Calculated properties

Crystal  Space group  System  Functional  Result
HfPtS4  P2/m  -0.75% biaxial strain in the (100) plane  PBE+D3(BJ)  lattice constant a 5.660 Å; lattice constant b 3.569 Å; lattice constant c 5.839 Å; density 7.071 g/cm³; mean distance to the nearest neighbour 2.443 Å; shortest distance from Pt to its first shell of neighbours 2.415 Å
MnPSe3  C2/m  -  rev-vdW-DF2  energy of formation -0.2 eV per atom
Sr3Eu2Ga9  R-3m  -  PBE+U  calculated gap between filled and empty bands at the mesh's k-points, which can be wider than the band gap (0 if under 0.1 eV) 0.00 eV
Hf3S4Se2  P-3m1  -  r2SCAN  hole mass (harmonic mean over directions) 0.275 m_e